Simulation summary

Task: estimate the LAK ΔSCF on r2SCAN geometries result for an In atom (with a share of the trapped electrons; neighbours O at 2.12, 2.13, 2.25, 2.28 and 2.37 Å; nearest metal In at 2.80 Å; 2.38 Å from the defect) at an O vacancy holding one H (charge -1; as H on metal; the missing O was bonded to 2 In and 1 Zn; nearest metals In at 1.4 Å, In at 2.4 Å, Zn at 2.6 Å, Ga at 3.1 Å and In at 3.7 Å) in amorphous InGaZnO4 of low density (4.75 g/cm³) (remark: not checked against measurements; a learned potential made the glass; metals trap two of the electrons, and in HSE06 such forms are almost never as stable as charge +1; without the cell's charged background, about 0.2 eV higher per unit of positive charge).
Answer: core-level In 3d binding-energy shift (relative to its element's mean in the defect-free film) -0.29 eV